First-principles data

With PBEsol on rescaled r2SCAN geometries, we obtain for H trapped at a vacancy of Al in Ta2AlC (P63/mmc) (H next to 3 Ta, including the vacancy's formation, H taken from H2 gas, removed Al referred to the pure element) (remark: not checked against measurements) a solution energy without ZPE correction of 2.03 eV and a zero-point-corrected dissolution energy (zero-point term from r²SCAN) of 2.11 eV.
With r2SCAN on r2SCAN+rVV10 geometries, we obtain for one Xe atom in amorphous Si4O5N2 (at one cell's lowest site, centred 2.58 Å from the nearest atom of the undisturbed glass, closest contact Xe to O 2.91 Å) (remark: not checked against measurements; a learned potential made the glass) an E_sol (vs. free gas, < 0 if bound) of 1.02 eV.
With DD-PBE0 on r2SCAN geometries, we obtain for an interstitial Co atom in organosilicate glass (SiCOH) with a single methyl group per Si (in the 0 charge state, mean over the most stable site of each cell) (remark: not checked against measurements; the glass is a bond-switching model; this method may prefer other sites) an incorporation energy relative to an isolated Co atom of -0.12 eV.
With r2SCAN, we obtain for Cl trapped at a vacancy of Ti in TiAl3 (I4/mmm) (Cl next to 3 Ti and 9 Al, one Al atom moved from its own site to a site of Ti, including the vacancy's formation, Cl taken from HCl with release of H2, removed Ti referred to the pure element) (remark: not checked against measurements) a solution energy without ZPE correction of 4.09 eV and an E_sol (with ZPE) of 4.08 eV.
Calculations on one N2 molecule in amorphous SiOCN containing 11 atomic percent hydrogen (modeled as Si40O40N18C10H14) (lowest-energy solute site in one amorphous cell, centred 2.93 Å from the nearest atom of the solute-free host, minimum solute–host separation r(N–H) = 2.34 Å) with rev-vdW-DF2 on r2SCAN+rVV10 geometries (remark: not checked against measurements; the glass is a bond-switching model; for the intact gas, which may also react with the glass) yield an E_sol (vs. free gas, < 0 if bound) of -0.32 eV.
Calculations on one Xe atom in organosilicate glass (SiCOH) with two methyl groups to three Si (modelled as Si27C18O45H54) (at one cell's lowest site, centred 2.93 Å from the nearest atom of the undisturbed glass, closest contact Xe to H 3.07 Å) with r2SCAN+rVV10 (remark: not checked against measurements; the glass is a bond-switching model) yield an E_sol (vs. free gas, < 0 if bound) of -0.26 eV and a zero-point energy (ZPE) contribution to the energy of solution of 0.01 eV.
With PBEsol on r2SCAN geometries, we obtain for Mo on Si's site in TaSi2 (P6222) (remark: not checked against measurements) a defect formation energy of dissolved Mo, chemical potentials fixed by bulk Mo and bulk Si of 2.46 eV.
Calculations on an extra Al atom in densified amorphous SiO2 (charge +2, Fermi level at mid-gap, mean over cells' lowest sites) with r2SCAN+rVV10 on r2SCAN geometries (remark: not checked against measurements; the glass is a bond-switching model) yield a heat of solution relative to bulk Al of 2.12 eV and an incorporation energy relative to an isolated Al atom of -1.62 eV.
Calculations on Ta interstitial in a-W4N (starting positions at the largest voids, after relaxation, mean over sites) with RPBE on r2SCAN geometries (remark: not checked against measurements; a learned potential made the glass) yield a heat of solution relative to bulk Ta of 0.37 eV.
Calculations on the bound C–vacancy pair, with the vacancy on the N site, in TaN (P-6m2) (6 Ta around C, vacancy creation plus C insertion, diamond and elemental N reservoirs) with RPBE on rescaled r2SCAN geometries (remark: not checked against measurements) yield a solution energy without ZPE correction of 0.86 eV.
Calculations on Na on Si's site in CoSi2 (Fm-3m) with RPBE on r2SCAN geometries (remark: not checked against measurements) yield a defect formation energy of dissolved Na, chemical potentials fixed by bulk Na and bulk Si of 3.30 eV.
Calculations on Ta_Ti in TiSi2 (Fddd) with PBEsol on r2SCAN geometries (remark: not checked against measurements) yield a defect formation energy of dissolved Ta, chemical potentials fixed by bulk Ta and bulk Ti of 0.16 eV.